DFT results

Q: What does DFT (r2SCAN) give for an added Hf atom in a-Ru50Zr50 (relaxed from the largest voids, site-averaged) (remark: this method missed its lab check; a learned potential made the glass; other atoms move most in some hops; single hops understate the barrier to diffusion)?
A: The migration barrier of the lowest-energy single hop, relative to its starting site is 1.23 eV.